Computed values

- Ti2GaNi4Li5O12 in C2, monoclinic: harmonic phonons (r2SCAN, with PBEsol+U's Born charges) highest phonon at Γ without the LO shift by r2SCAN 680 cm⁻¹, lowest optical phonon at Γ (negative if imaginary) by r2SCAN 123 cm⁻¹, zero-point energy by r2SCAN 67.7 meV per atom, top of the phonon spectrum by r2SCAN 700 cm⁻¹, lowest phonon among the waves that double the cell (negative if imaginary) by r2SCAN 66 cm⁻¹, harmonic heat capacity per volume at 298 K by r2SCAN 3.64 MJ/(m³·K)